Simulation summary

Sc3AuIn2 (space group P4/mmm), Sn substituting for In, 1 in 8 by r2SCAN+SOC (remark: doubtful: it includes the strain energy of another functional's geometry) -> substitution energy -0.1 eV
tetragonal Ga<sub>2</sub>SbBi (space group P-4m2), Sn on the Bi site, 1 in 8 by DFT (PBEsol) -> substitution energy 0.0 eV
monoclinic ordered Ga<sub>0.5</sub>Al<sub>0.5</sub>P (space group C2), Hg on the Al site (site 2 of 3), 1 in 9 by DFT-LDA (remark: doubtful: it includes the strain energy of another functional's geometry) -> substitution energy 2.3 eV
trigonal tantalum disilicide (space group P3<sub>1</sub>12), Al on the Ta site, 1 in 9 by PET-MAD-S 1.6 (machine-learned potential) -> substitution energy 2.9 eV
H2Cd2SO6 (space group C2/c), Ga substituting for Cd, 1 in 8 by r2SCAN+D4 -> substitution energy 1.1 eV
cubic PdPt<sub>6</sub>Mg (space group Fm-3m), Li on the Mg site, 1 in 4 by DFT (PBEsol) (remark: doubtful) -> substitution energy 0.6 eV
rhombohedral IrMg<sub>3</sub>O<sub>6</sub> (space group R-3), Os on the Ir site (site 2 of 2), 1 in 4 by r2SCAN meta-GGA (remark: not the ground state) -> substitution energy -1.4 eV
kesterite CZGeS, Pb on the Cu site (site 1 of 2), 1 in 8 by GAM -> substitution energy 2.0 eV
tetragonal Al<sub>5</sub>In<sub>2</sub>Sb<sub>7</sub> (space group I-4m2), Si on the Al site (site 3 of 3), 1 in 10 by r2SCAN+D3(BJ)-ATM+SOC (remark: doubtful: it includes the strain energy of another functional's geometry) -> substitution energy 1.8 eV
trigonal ordered GaSe<sub>0.625</sub>S<sub>0.375</sub> (space group P3m1), Ge on the Ga site (site 2 of 8), 1 in 24 by r2SCAN+D3(BJ) -> substitution energy 2.1 eV
cubic InNbTi<sub>2</sub> (space group Fm-3m), Zn on the In site, 1 in 8 by DFT (PBEsol) -> substitution energy 0.4 eV
tetragonal Pd<sub>3</sub>Fe (space group I4/mmm), Ni on the Fe site, 1 in 8 by DFT (PBEsol) -> substitution energy 0.4 eV
monoclinic BiPd<sub>4</sub>Pt (space group C2/m), Pb on the Bi site, 1 in 6 by DFT (PBEsol) -> substitution energy 0.0 eV
orthorhombic AlInCu<sub>2</sub>O<sub>4</sub> (space group Pmma), Ag on the Cu site (site 1 of 2), 1 in 8 by HSE06 hybrid DFT (remark: doubtful: it includes the strain energy of another functional's geometry) -> substitution energy 0.8 eV
tetragonal ZrTiCN (space group P4mm), B on the C site (next to 5 Ti and 1 Zr), 1 in 8 by PET-OMat-S (machine-learned potential) -> substitution energy 0.8 eV
ScInAlN3 (space group P2/m), Sn substituting for Al, 1 in 4 by PET-OMat-S+D3(BJ) (machine-learned potential) -> substitution energy 3.1 eV